First-principles data

When Os2 Si2 Y1 in I4/mmm, no. 139 is calculated with r2SCAN+rVV10, the net magnetic moment μ is 0.00 μB per atom.

When Gd1 H8 Ta3 in Pm-3m, no. 221 is calculated with r2SCAN, the net magnetic moment μ is 0.00 μB per atom.

When MgPd2Sb in Fm-3m is calculated with PBE, the net magnetic moment μ is 0.00 μB per atom.

We ran PBE on B1 Ir2 Li1 in Fm-3m, no. 225 and found that its net magnetic moment μ is 0.00 μB per atom.